First-principles data

| Crystal | System | Functional | Remark | ¹⁷O quadrupolar coupling constant C_Q [MHz] |
|---|---|---|---|---|
| a-InGaZnO4 (low density, 4.75 g/cc) | O atom (bonded to 2 Ga and 1 Zn at 1.80 to 2.01 Å), quenched sample no. 4, free of defects | LAK on r2SCAN geometries | such values missed their lab check; a learned potential made the glass | 3.58 |